Formula & System & Functional & Remark & Share of the mode's kinetic energy (on the defect's B with the shorter distance to its nearest N) & Share of the mode's kinetic energy (on an N 1.52 Å from the defect's B, the higher in share of 2 such) & Share of the mode's kinetic energy (on an N 1.52 Å from the defect's B, the lower in share of 2 such) & Angle of the motion from the c axis (for the defect's B with the shorter distance to its nearest N) [degrees] \\
\hline
GaN & Ga-site B complexed with Ga-site B ($\mathrm{B_{Ga}}$–$\mathrm{B_{Ga}}$), charge +1, C1 symmetry, local vibrational mode: the highest of 13 found about its light atoms & r2SCAN & further local modes may be missing & 0.68 & 0.14 & 0.12 & 88 \\